Calculations on LiFeO2 [Pna21] with r²SCAN+U yield a mean on site force constant (Li) of 70 N/m, a mean on site force constant (Fe) of 346 N/m and a mean on site force constant (O) of 210 N/m.
With r²SCAN, we obtain for MoP [P-6m2] a mean on site force constant (Mo) of 317 N/m and a mean on site force constant (P) of 240 N/m.
Calculations on BaSr2As2 [P-3m1] with r²SCAN and r²SCAN+rVV10 yield a static dielectric constant of 14.3.
With HSE06 with spin–orbit coupling, we obtain for ZrAs$_2$ [Pnma] a undoped carriers of each sign (300 K) of 3.1e+20 per cm³, a undoped carriers of each sign (600 K) of 3.4e+20 per cm³ and a undoped carriers of each sign (900 K) of 4e+20 per cm³.
Calculations on SrCo2(AsO4)2 [P-1] with r²SCAN+U yield a highest phonon frequency of 911 cm-1, a highest longitudinal phonon frequency at gamma of 911 cm-1, a mean phonon frequency of 370 cm-1, a Debye temperature of the mean phonon frequency of 710 K, a widest phonon gap of 191 cm-1 and a zero point energy of 68.8 meV/atom.
Calculations on Ga$_5$As$_3$Se$_3$ [Pmm2] (300 K) with r²SCAN+rVV10 yield a median speed (heat carriers along the worst direction) of 1.4 km/s and a median lifetime (heat carriers along the worst direction) of 54 ps.
Calculations on CaHPO$_4$·2H$_2$O [Cc] with r²SCAN+rVV10 yield a nearest neighbours (H–O) of 0.97 Å, a nearest neighbours (P–O) of 1.52 Å and a nearest neighbours (Ca–O) of 2.33 Å.
With HSE06 with spin–orbit coupling, we obtain for holes in CaSc$_2$Se$_4$ [P2/m] a highest power factor over relaxation time (300 K) of 4.0 ×10¹⁰ W/(m K² s), a highest power factor over relaxation time (600 K) of 13 ×10¹⁰ W/(m K² s) and a highest power factor over relaxation time (900 K) of 24 ×10¹⁰ W/(m K² s).
Calculations on Cu$_2$InBSe$_4$ [I-4] with r²SCAN yield a largest Pockels coefficient of 4.63 pm/V, a largest n3r of 132 pm/V and a largest n3r over the permittivity along the field of 11.2 pm/V.
With r²SCAN with spin–orbit coupling, we obtain for conduction electrons in NiSi$_3$P$_4$ [I-42m] (remark: The undoped crystal's own electrons and holes change the coefficient by 10 μV/K or more up to 10¹⁹ per cm³ at 600 K and up to 10²⁰ at 900 K, and the second set's often at heavier doping and lower temperature too. Those values hang on the gap, and on giving electrons and holes the same relaxation time. r2SCAN usually makes a gap too narrow. HSE06 gives these bands a gap of 0.90 eV) a Seebeck coefficient at 300 K (doping 1e+18 per cm³) of -517 μV/K, a Seebeck coefficient at 300 K (doping 1e+19 per cm³) of -322 μV/K, a Seebeck coefficient at 300 K (doping 1e+20 per cm³) of -151 μV/K and a Seebeck coefficient at 300 K (doping 1e+21 per cm³) of -52 μV/K.
With r²SCAN+U, we obtain for Ni$_2$V$_2$O$_7$ [P2$_1$/c] (600 K) a median free path (heat carriers) of 30 nm, a median speed (heat carriers) of 3.4 km/s and a median lifetime (heat carriers) of 6.4 ps.
With r²SCAN, we obtain for Ag$_5$VO$_4$F$_2$ [Amm2] a non-polar reference's energy above the crystal of 415 meV/atom.
Calculations on MnTi$_2$GeO$_6$ [R3] with r²SCAN+U yield an isochoric specific heat at 298 K of 0.618 J/(g K).
Calculations on Al$_{10}$Si$_2$O$_{19}$ [Pm] with r²SCAN (remark: without LO-TO splitting) yield a highest zone-center phonon of 1239 cm-1.
With r²SCAN+rVV10 and r²SCAN, we obtain for Sr$_2$B$_2$S$_5$ [P1] (remark: signs depend on the cell's orientation) a piezoelectric stress coefficient (e11) of 0.12 C/m², a piezoelectric stress coefficient (e12) of 0.05 C/m², a piezoelectric stress coefficient (e13) of 0.14 C/m², a piezoelectric stress coefficient (e14) of -0.02 C/m², a piezoelectric stress coefficient (e15) of 0.01 C/m² and a piezoelectric stress coefficient (e16) of 0.07 C/m².
With r²SCAN and HSE06, we obtain for SrAgZnF$_6$ [C2/c] a strongest infrared line of 379 cm-1, a strongest infrared line's intensity of 448 km/mol, a total infrared intensity of 1899 km/mol and a highest polar longitudinal frequency of 497 cm-1.